Simulation summary

Task: estimate the HSE06+D3(BJ) result for NaTaOCl4 (space group C2).
Answer: B_0 25 GPa

Q: What does PET-OMat-S (machine-learned potential) give for CuLi4NCl2 (space group Immm)?
A: The B_0 is 37 GPa.

Task: estimate the PET-OMAD-S (machine-learned potential) result for WMoNb3 (space group Cmcm).
Answer: B_0 193 GPa

Task: estimate the DFT-PBEsol result for In3PAsSb (space group Cm).
Answer: B_0 54 GPa

Q: What does PET-OMAD-S (machine-learned potential) give for La4As3Sb (space group Cmmm)?
A: The B_0 is 62 GPa.

Task: estimate the rVV10 result for Y2Br4ICl (space group Cm).
Answer: B_0 14 GPa

Task: estimate the rVV10 result for Cu2PbSrO2S2 (space group P3m1).
Answer: B_0 67 GPa

Q: What does DFT-PBEsol give for Zr2Si3C5 (space group Imm2)?
A: The B_0 is 198 GPa.

Q: What does HISS give for V3C2N (space group Immm)?
A: The B_0 is 363 GPa.

Q: What does PBEsol+D3 give for K4H2ClBr (space group P2/m)?
A: The B_0 is 14 GPa.

Q: What does DFT-PBEsol give for Al3P2As (space group P-4m2)?
A: The B_0 is 82 GPa.

Task: estimate the DFT-PBEsol result for Zn4CdMgO6 (space group Pmm2).
Answer: B_0 133 GPa

Q: What does DFT-PBEsol give for Pt2Ti2GeSi (space group R3m)?
A: The B_0 is 173 GPa.

Task: estimate the DFT-r2SCAN result for HfSn2SiO8 (space group C2/m).
Answer: B_0 229 GPa

Q: What does PET-MAD-S 1.6 (machine-learned potential) give for HgIn4SeTe2 (space group P2/m)?
A: The B_0 is 38 GPa.

Q: What does BEEF-vdW give for K2RbP (space group Fm-3m)?
A: The B_0 is 14 GPa.

Q: What does PET-MAD-S 1.6 (machine-learned potential) give for Li4RbCsBr6 (space group C2/m)?
A: The B_0 is 21 GPa.

Q: What does optB88-vdW give for STe2 (space group Fmmm)?
A: The B_0 is 47 GPa.

Task: estimate the DFT-PBEsol result for ZnCu2SiSTe3 (space group Cm).
Answer: B_0 65 GPa

Task: estimate the DFT-PBEsol result for IrPdZnGa (space group F-43m).
Answer: B_0 206 GPa

Q: What does PET-MAD-S 1.6 (machine-learned potential) give for ZnCuAs (space group P6_3mc)?
A: The B_0 is 79 GPa.

Q: What does SevenNet-l3i5 (machine-learned potential) give for Fe2Pd3Cu (space group P4/mmm)?
A: The B_0 is 247 GPa.

Q: What does SevenNet-0 (machine-learned potential) give for PtRu2W (space group P4/mmm)?
A: The B_0 is 326 GPa.

Q: What does DFT-HSE06 give for In3SbSe2 (space group I4/mmm)?
A: The B_0 is 54 GPa.

Task: estimate the PET-OMAD-S (machine-learned potential) result for AlGaNP (space group R3m).
Answer: B_0 111 GPa

Q: What does PET-OMat-S (machine-learned potential) give for Zn4La4As3P (space group Imm2)?
A: The B_0 is 70 GPa.

Task: estimate the DFT-PBEsol result for CsIrSe2 (space group P-3m1).
Answer: B_0 64 GPa

Task: estimate the DFT-HSE06 result for In6N2P3As (space group P3m1).
Answer: B_0 78 GPa

Q: What does DFT-PBEsol give for MgS (space group R3m)?
A: The B_0 is 58 GPa.
Measurements on MgS (Fm-3m) find a bulk modulus of 78.9 GPa.

Q: What does DFT-PBEsol give for Mn2OSe (space group I-42d) (remark: not the ground state)?
A: The B_0 is 53 GPa.

Q: What does rVV10 give for Pt2HfS5Se (space group P3m1)?
A: The B_0 is 46 GPa.

Q: What does PET-OMAD-S (machine-learned potential) give for TlHg (space group Pm-3m)?
A: The B_0 is 32 GPa.